crystal	symmetry	theory	remark	result
PdMg<sub>2</sub>K<sub>3</sub>F<sub>9</sub>	P-3m1	HSE06	-	theoretical E<sub>g</sub> (direct) 4.26 eV
FeAgRbBr<sub>5</sub>	C2/c	HSE06	-	theoretical E<sub>g</sub> (direct) 1.79 eV
Pb<sub>5</sub>K<sub>2</sub>Cl<sub>12</sub>	C2/m	r²SCAN+rVV10	-	theoretical E<sub>g</sub> (direct) 3.30 eV; theoretical band gap including spin-orbit coupling 2.86 eV
CaTlNaF<sub>6</sub>	P4<sub>2</sub>nm	HSE06	-	theoretical E<sub>g</sub> (direct) 5.79 eV; theoretical band gap including spin-orbit coupling 5.68 eV; theoretical smallest direct gap including spin–orbit coupling (SOC) 5.78 eV
K3La3PaS8	R-3m	HSE06	-	theoretical E<sub>g</sub> (direct) 1.80 eV
MnAt<sub>2</sub>O<sub>6</sub>	P2<sub>1</sub>	HSE06	-	theoretical E<sub>g</sub> (direct) 2.72 eV; theoretical band gap including spin-orbit coupling 1.67 eV
CrPdLiO<sub>4</sub>	Imma	HSE06	-	theoretical E<sub>g</sub> (direct) 2.34 eV
MnYBa<sub>2</sub>S<sub>5</sub>	Cmc2<sub>1</sub>	HSE06	-	theoretical E<sub>g</sub> (direct) 0.98 eV
PbHS	P2<sub>1</sub>/c	HSE06	-	theoretical E<sub>g</sub> (direct) 2.42 eV; theoretical band gap including spin-orbit coupling 1.96 eV; theoretical smallest direct gap including spin–orbit coupling (SOC) 1.99 eV
Ga<sub>2</sub>Sr<sub>2</sub>O<sub>5</sub>	Pbca	HSE06	-	theoretical E<sub>g</sub> (direct) 4.82 eV; theoretical band gap including spin-orbit coupling 4.82 eV
Cu2NpCl6	P21/c	r²SCAN+U+rVV10	-	theoretical E<sub>g</sub> (direct) 1.39 eV; theoretical band gap including spin-orbit coupling 1.30 eV
ThNH	F-43m	HSE06	-	theoretical E<sub>g</sub> (direct) 4.25 eV; theoretical band gap including spin-orbit coupling 2.99 eV; theoretical smallest direct gap including spin–orbit coupling (SOC) 3.71 eV
TaFr<sub>2</sub>OCl<sub>5</sub>	I4mm	HSE06	-	theoretical E<sub>g</sub> (direct) 4.13 eV; theoretical band gap including spin-orbit coupling 3.97 eV; theoretical smallest direct gap including spin–orbit coupling (SOC) 4.05 eV
NiCo3O8	Cmc21	HSE06	-	theoretical E<sub>g</sub> (direct) 1.89 eV
(H<sub>3</sub>O)Br·2H<sub>2</sub>O	P1	HSE06	-	theoretical E<sub>g</sub> (direct) 5.34 eV; theoretical band gap including spin-orbit coupling 5.28 eV
CoKIO<sub>6</sub>	P312	HSE06	-	theoretical E<sub>g</sub> (direct) 3.11 eV; theoretical band gap including spin-orbit coupling 3.10 eV
GaCsHP<sub>3</sub>O<sub>10</sub>	Pca2<sub>1</sub>	HSE06	-	theoretical E<sub>g</sub> (direct) 7.01 eV; theoretical band gap including spin-orbit coupling 7.01 eV
Au<sub>2</sub>CaP<sub>4</sub>	Fddd	HSE06	-	theoretical E<sub>g</sub> (direct) 1.00 eV; theoretical band gap including spin-orbit coupling 0.43 eV; theoretical smallest direct gap including spin–orbit coupling (SOC) 1.03 eV
K3ErBi2Te6	C2/m	HSE06	4f levels left out	theoretical E<sub>g</sub> (direct) 2.44 eV
HgAcIO<sub>6</sub>	P312	r²SCAN	-	theoretical E<sub>g</sub> (direct) 2.14 eV; theoretical band gap including spin-orbit coupling 1.97 eV
C14H11CrNO2	P-1	HSE06	-	theoretical E<sub>g</sub> (direct) 2.80 eV; theoretical band gap including spin-orbit coupling 2.77 eV
BiPbNaO<sub>3</sub>	P2<sub>1</sub>/m	HSE06	-	theoretical E<sub>g</sub> (direct) 3.17 eV; theoretical band gap including spin-orbit coupling 2.94 eV; theoretical smallest direct gap including spin–orbit coupling (SOC) 3.00 eV
La3Cr4AmO12	Pm	HSE06	-	theoretical E<sub>g</sub> (direct) 3.07 eV
RaNa<sub>3</sub>As<sub>2</sub>	Immm	HSE06	-	theoretical E<sub>g</sub> (direct) 1.35 eV; theoretical band gap including spin-orbit coupling 1.25 eV; theoretical smallest direct gap including spin–orbit coupling (SOC) 1.25 eV